Calculated properties

Crystal  Space group  Method  Result
hexagonal Sr-Al compound SrAl₅  P6/mmm  r2SCAN  interband imaginary permittivity ε″ at 0.5 eV 77; interband imaginary permittivity ε″ at 0.75 eV 81; interband imaginary permittivity ε″ at 1 eV 50; interband imaginary permittivity ε″ at 1.25 eV 27; interband imaginary permittivity ε″ at 1.5 eV 26; interband imaginary permittivity ε″ at 2 eV 27
cubic manganese ruthenium iridium germanide MnRuIrGe  F-43m  r2SCAN  Mn 3d projected DOS at the Fermi level (states/eV per Mn atom) 0.35; Ru 4d projected DOS at the Fermi level (states/eV per Ru atom) 0.52; Ir 5d projected DOS at the Fermi level (states/eV per Ir atom) 0.29; Ge 4s projected DOS at the Fermi level (states/eV per Ge atom) 0.012; Ge 4p projected DOS at the Fermi level (states/eV per Ge atom) 0.085
trigonal FeBiSbO₆  P312  r2SCAN+U  R(450 nm) 17 %; R(550 nm) 17 %; R(633 nm) 12 %; R(650 nm) 11 %
tetragonal zirconium iron silicide ZrFe₅Si₃  P4/mmm  HSE06  theoretical Eg 0.00 eV
monoclinic Y-Pd-Ga compound Y₂PdGa₂  C2/m  r2SCAN  stiffness coefficient c46 8.8 GPa
rhombohedral yttrium sulphate  R-3c  GW (G₀W₀@r2SCAN)  theoretical Eg^dir 9.43 eV; quasiparticle weight at the valence band maximum 0.80; QP weight at the CBM 0.88; theoretical Eg^SOC 9.42 eV; theoretical smallest direct gap including spin–orbit coupling (SOC) 9.42 eV
monoclinic calcium nickel copper carbide Ca₄Ni₂CuC₅  C2/m  r2SCAN  Bader partial charge averaged over Ca sites 1.44 e; Bader partial charge averaged over Ni sites -0.32 e; Bader partial charge averaged over Cu sites 0.06 e; Bader partial charge averaged over C sites -1.04 e
Sc2CO  Pmmn  r2SCAN  dNN(Sc–C) 2.20 Å; dNN(Sc–O) 2.28 Å
monoclinic bismuth gallium chloride BiGaCl₄  C2/c  HSE06  theoretical Eg^dir 3.64 eV; theoretical Eg^SOC 2.66 eV; theoretical smallest direct gap including spin–orbit coupling (SOC) 2.81 eV
2H-VTe2  P63/mmc  r2SCAN+rVV10  net spin moment 0.00 Bohr magnetons per atom
Cs2Co3FeF12  R-3m  r2SCAN+U  dNN(Fe–F) 1.93 Å; dNN(Co–F) 1.97 Å; dNN(Cs–F) 3.14 Å
tetragonal zirconium tin oxide Zr₃SnO₈  I-42m  r2SCAN  number of 4d electrons per zirconium atom in filled states 1.7; occupied Zr 4d band center relative to the valence band maximum -2.97 eV; number of 5s electrons per tin atom in filled states 0.6; occupied Sn 5s band center relative to the valence band maximum -5.96 eV; number of 5p electrons per tin atom in filled states 0.9; occupied Sn 5p band center relative to the valence band maximum -3.69 eV
triclinic W₄PCl₁₁  P1  r2SCAN+U+rVV10  stiffness coefficient c45 -10.3 GPa; stiffness coefficient c46 -0.5 GPa; stiffness coefficient c56 -1.3 GPa
tetragonal cobalt titanium tantalum oxide CoTiTaO₆  P4₂nm  r2SCAN+SOC  energy separation of the spin-split valence bands 0.00 meV; SOC-induced conduction-band spin splitting 0.00 meV
monoclinic scandium iron tin silicide Sc₂FeSnSi  C2/m  r2SCAN  EFG tensor eigenvalue Vzz for Fe -3.19 ×10²¹ V/m²; ηQ(Fe) 0.48; EFG tensor eigenvalue Vzz for Sn 14.9 ×10²¹ V/m²; ηQ(Sn) 0.17; EFG tensor eigenvalue Vzz for Si 2.84 ×10²¹ V/m²; ηQ(Si) 0.99
Ca2RhGa3  P63/mmc  r2SCAN  EFG tensor eigenvalue Vzz for Ca 1.90 ×10²¹ V/m²; ηQ(Ca) 0.00; magnitude of CQ(Ca) 1.88 MHz; frequency of the uppermost Ca NQR line 0.402 MHz; EFG tensor eigenvalue Vzz for Rh -2.06 ×10²¹ V/m²; ηQ(Rh) 0.00